Simulation summary

At the HSE level, Ag replacing Mg (Ag_Mg) in B1 MgO (lowest-energy configuration for each charge state) (remark: the supercell may bias an open shell's anisotropy; not checked against measurements) shows a lower bound over defect orientations of the formation energy change per unit tensile biaxial strain in the (001) plane, defect charge 0 of -148 meV/%, a biaxial strain coefficient of the defect formation energy ((001) plane, tensile positive), highest value over all orientations, charge state 0 of -30 meV/%, a strain derivative of the defect formation energy for uniaxial stress along [110] (tensile strain positive), charge state 0, minimum over defect orientations of -71 meV/% and a highest slope of formation energy vs. tensile strain among defect orientations, uniaxial stress along [110], charge 0 of -15 meV/%.

According to r²SCAN, interstitial Ta (Ta_i) in beta-Si3N4 (lowest-energy configuration for each charge state) (remark: the supercell may bias an open shell's anisotropy; not checked against measurements) has a rate of change of formation energy with (001) in-plane biaxial tensile strain at charge 0 of 55 meV/% and a dE_f/dε (uniaxial stress ∥ [100], tensile ε > 0, q = 0) of 16 meV/%.

At the DD-r²SCAN level, Ru on Zr's site in monoclinic ZrO2 (P21/c) (in its lowest form at each charge) (remark: the supercell may bias an open shell's anisotropy; not checked against measurements) shows a dE_f/dε_∥ ((001) biaxial strain, tension positive, charge state -1, EF = E_VBM) of 30 meV/% and a dE_f/dε (uniaxial stress ∥ [100], tensile ε > 0, q = -1, EF = E_VBM) of -51 meV/%.

At the r²SCAN level, Pt on Hf's site in HfZrO4 (Pc) (an ordered alloy, in its lowest form at each charge) (remark: the supercell may bias an open shell's anisotropy; not checked against measurements) shows a dE_f/dε_∥ ((001) biaxial strain, tension positive, charge state +1, EF = E_VBM) of -55 meV/% and a dE_f/dε (uniaxial stress ∥ [100], tensile ε > 0, q = +1, EF = E_VBM) of -82 meV/%.